DFT results

| Compound | Symmetry | Method | Remark | Heat of formation [eV/atom] |
|---|---|---|---|---|
| IrAgCuAl | F4̄3m | DFT (LDA) | - | -0.24 |
| ThOHI | R-3m | SevenNet-0+D3(BJ) (machine-learned potential) | - | -2.25 |
| AlGa₃O₄ | C2 | DFT-r2SCAN | - | -1.94 |
| NaPbIrH6 | F-43m | RPA@r2SCAN | - | -0.12 |
| Na₂InBiIBr₅ | P1 | DFT-r2SCAN | - | -1.26 |
| YPd2Al | P63/mmc | WC | doubtful: it includes the strain energy of another functional's geometry | -0.95 |
| RbPbIrH6 | P3m1 | DFT-PBEsol | - | -0.18 |
| Cu4SnPbTe6 | Cm | DFT-HSE06 | - | -0.22 |
| Mg₂PtAg | P4/mmm | DFT-PBEsol | - | -0.53 |
| Ca₆Mg₂O | Fm3̄m | SOGGA | - | -0.64 |
| LaAlWO₆ | P312 | RPA@r2SCAN | - | -3.01 |
| PbSnSe₂ | P4/mmm | SevenNet-l3i5 (machine-learned potential) | - | -0.50 |